Calculated properties

* RbInI4O12 (space group C2, No. 5): MACE-MPA-0 (machine-learned potential) G_VRH 8.61 GPa, Young's modulus (Voigt–Reuss–Hill average) 20.97 GPa, νH 0.217, vL (polycrystal) 2.354 km s⁻¹, S-wave velocity of the polycrystalline material 1.415 km s⁻¹, elastic-constant Debye temperature TD 173.7 K
* MgCdH4F8 (space group F222, No. 22): SevenNet-0+D3(BJ) (machine-learned potential) G_VRH 26.42 GPa, Young's modulus (Voigt–Reuss–Hill average) 70.46 GPa, νH 0.333, vL (polycrystal) 5.321 km s⁻¹, S-wave velocity of the polycrystalline material 2.661 km s⁻¹, elastic-constant Debye temperature TD 422.5 K